First-principles data

According to vdW-DF-C09, the neutral titanium vacancy (V_Ti) (site 1 of 2) in TiNbC in R3m (24-atom cell) has a density of electronic states g(E) within roughly 0.4 eV on either side of the Fermi level of 0.613 states/eV per atom.

According to HSE06 hybrid DFT, Pd2AsTe in P2_1/c has a density of electronic states g(E) within roughly 0.4 eV on either side of the Fermi level of 0.379 states/eV per atom.

At the DFT (PBEsol) level, the neutral titanium vacancy (Vac_Ti) (next to 1 C and 5 N) in Ti5VC3N3 in Pm (24-atom cell) shows a density of electronic states g(E) within roughly 0.4 eV on either side of the Fermi level of 0.290 states/eV per atom.

At the HSE06 hybrid DFT level, a neutral Hf-on-V antisite in Hf2Ti2VN5 in R-3m (40-atom cell) shows a density of electronic states g(E) within roughly 0.4 eV on either side of the Fermi level of 0.310 states/eV per atom.

At the r2SCAN meta-GGA level, a cobalt-on-nickel substitution (Co_Ni) in MgIrNiGa in F-43m (1 in 8) shows a density of electronic states g(E) within roughly 0.4 eV on either side of the Fermi level of 0.362 states/eV per atom.

At the DFT (PBEsol) level, the neutral cobalt vacancy (V_Co) in Co2PtNi2Al3 in Cmmm (32-atom cell) shows a density of electronic states g(E) within roughly 0.4 eV on either side of the Fermi level of 0.793 states/eV per atom, a spin polarization near EF of -5.49 %, a total magnetization of the cell of 1.407 μB and a largest local spin magnetic moment μ_spin of 0.483 μB.

At the DFT-LDA level, AlB2-type niobium diboride in P6/mmm shows a density of electronic states g(E) within roughly 0.4 eV on either side of the Fermi level of 0.332 states/eV per atom.

According to DFT (PBEsol), ordered ScSe0.25S0.75 in P6_3/mmc has a density of electronic states g(E) within roughly 0.4 eV on either side of the Fermi level of 0.439 states/eV per atom.

According to r2SCAN+SOC, Pb2ZrNbO6 in R3m has a density of electronic states g(E) within roughly 0.4 eV on either side of the Fermi level of 0.455 states/eV per atom.

According to DFT (PBEsol), the neutral ruthenium vacancy (V_Ru) (14-fold site) in NbRu3Si2 in P4/mmm (24-atom cell) has a density of electronic states g(E) within roughly 0.4 eV on either side of the Fermi level of 0.524 states/eV per atom.

According to mBEEF, a neutral yttrium self-interstitial (Y_i) in Y8GaAl2 in P-1 (33-atom cell) has a density of electronic states g(E) within roughly 0.4 eV on either side of the Fermi level of 0.882 states/eV per atom.

According to HSE06 hybrid DFT, the neutral iridium vacancy (V_Ir) in Ti2Ir2In in P4/mbm (40-atom cell) has a density of electronic states g(E) within roughly 0.4 eV on either side of the Fermi level of 0.474 states/eV per atom.

At the r2SCAN meta-GGA level, the neutral scandium vacancy (V_Sc) (next to 1 Cu and 1 Ru) in Sc8RuCu2 in P-1 (33-atom cell) (remark: doubtful: a label or description may not fit the structure that was computed) shows a density of electronic states g(E) within roughly 0.4 eV on either side of the Fermi level of 0.825 states/eV per atom.

At the HSE06 hybrid DFT level, a neutral V-on-Ru antisite in V2Ru3Ir3 in P-6m2 (24-atom cell) shows a density of electronic states g(E) within roughly 0.4 eV on either side of the Fermi level of 0.527 states/eV per atom.

At the HSE06 hybrid DFT level, As substituting for Si (next to 3 Ge, 3 Mo, 2 Si and 2 Ta) in TaMo3Ge4Si4 in Pm (1 in 8) shows a density of electronic states g(E) within roughly 0.4 eV on either side of the Fermi level of 0.126 states/eV per atom.

At the DFT (PBEsol) level, Ta substituting for Hf (14-fold site) in Hf4O in C2/c (1 in 24) shows a density of electronic states g(E) within roughly 0.4 eV on either side of the Fermi level of 0.619 states/eV per atom.

At the BEEF-vdW level, Sc substituting for Ni in L12 MnNi3 in Pm-3m (1 in 24) shows a density of electronic states g(E) within roughly 0.4 eV on either side of the Fermi level of 0.968 states/eV per atom, a spin polarization near EF of 7.36 % and a largest local spin magnetic moment μ_spin of 3.220 μB.

According to SG4, a palladium-on-silicon substitution (Pd_Si) in HfNi2Si2 in I4/mmm (5.56% Pd) has a density of electronic states g(E) within roughly 0.4 eV on either side of the Fermi level of 0.582 states/eV per atom.

At the r2SCAN meta-GGA level, Ag9Al2Sn in P4/mmm shows a density of electronic states g(E) within roughly 0.4 eV on either side of the Fermi level of 0.285 states/eV per atom.

According to DFT (PBEsol), ordered BaIn2Ge0.5Sn1.5 in P-4m2 has a density of electronic states g(E) within roughly 0.4 eV on either side of the Fermi level of 0.370 states/eV per atom.

According to r2SCAN+rVV10, TaSn3S6Se2 in Pm has a density of electronic states g(E) within roughly 0.4 eV on either side of the Fermi level of 0.173 states/eV per atom.

According to r2SCAN+SOC, a gallium-on-gold substitution (Ga_Au) in Hf4AuGeN2 in P-6m2 (1 in 4) (remark: doubtful) has a density of electronic states g(E) within roughly 0.4 eV on either side of the Fermi level of 0.356 states/eV per atom.

According to r2SCAN meta-GGA, a germanium-on-indium substitution (Ge_In) (site 1 of 2) in TaPt12In3 in P4/mmm (1 in 6) has a density of electronic states g(E) within roughly 0.4 eV on either side of the Fermi level of 0.429 states/eV per atom.

At the r2SCAN meta-GGA level, Mg substituting for In in Hf2Nb2In in I4/mmm (1 in 5) shows a density of electronic states g(E) within roughly 0.4 eV on either side of the Fermi level of 0.850 states/eV per atom.

According to r2SCAN+rVV10, Sc3Co2Pd in P4/mmm has a density of electronic states g(E) within roughly 0.4 eV on either side of the Fermi level of 0.377 states/eV per atom, a spin polarization near EF of 40.99 % and a largest local spin magnetic moment μ_spin of 1.230 μB.

According to r2SCAN+SOC, famatinite Cu3SbS4 has a density of electronic states g(E) within roughly 0.4 eV on either side of the Fermi level of 0.240 states/eV per atom.

According to r2SCAN meta-GGA, the neutral nitrogen vacancy (V_N) (site 1 of 3) in ordered Hf0.5Zr1.5N in Cmmm (24-atom cell) has a density of electronic states g(E) within roughly 0.4 eV on either side of the Fermi level of 0.540 states/eV per atom.

According to mBEEF, a lanthanum-on-tantalum substitution (La_Ta) (site 1 of 2) in 6R-tantalum diselenide (1 in 8) (remark: doubtful: the cells may differ in a second way, such as a distortion that only some of them made, so their differences needn't come from the stated change) has a density of electronic states g(E) within roughly 0.4 eV on either side of the Fermi level of 0.455 states/eV per atom.

According to r2SCAN meta-GGA, the neutral nitrogen vacancy (V_N) (site 2 of 4) in TaNb2N3 in Imm2 (24-atom cell) has a density of electronic states g(E) within roughly 0.4 eV on either side of the Fermi level of 0.260 states/eV per atom.

At the rev-vdW-DF2 level, NiAs-type IrSn in P63/mmc shows a density of electronic states g(E) within roughly 0.4 eV on either side of the Fermi level of 0.559 states/eV per atom.

At the r2SCAN meta-GGA level, the neutral magnesium vacancy (V_Mg) (site 5 of 5) in Mg15Mn in P-6m2 (48-atom cell) shows a density of electronic states g(E) within roughly 0.4 eV on either side of the Fermi level of 0.379 states/eV per atom, a spin polarization near EF of -14.07 % and a largest local spin magnetic moment μ_spin of 4.124 μB.

According to HSE06 hybrid DFT, Sr4Ti4O11 in Pmm2 has a density of electronic states g(E) within roughly 0.4 eV on either side of the Fermi level of 0.150 states/eV per atom, a spin polarization near EF of 60.32 % and a largest local spin magnetic moment μ_spin of 0.286 μB.